Calculated properties

At the r2SCAN meta-GGA level, La1 Mg5 Pt2 (#71) shows a width of hyperbolic range of 0.00 eV and a mean interband ε2 from 800 to 2500 nm of 42.
At the r2SCAN+rVV10 level, Ba2 Cl1 Cs1 S4 Sn1 (#14) shows a mean Bader charge (Cs) of 0.81 e, a mean Bader charge (Ba) of 1.54 e, a mean Bader charge (Sn) of 1.56 e, a mean Bader charge (S) of -1.15 e and a mean Bader charge (Cl) of -0.84 e.
At the r2SCAN meta-GGA level, CaAg10Al2 (Fmmm) shows a mean Bader basin volume (Ca) of 14.7 Å³, a mean Bader basin volume (Ag) of 20.1 Å³ and a mean Bader basin volume (Al) of 11.8 Å³.
At the r2SCAN+rVV10 level, Na1 Pr1 Se2 (#166) shows a mean Bader charge (Na) of 0.86 e, a mean Bader charge (Pr) of 1.89 e and a mean Bader charge (Se) of -1.37 e.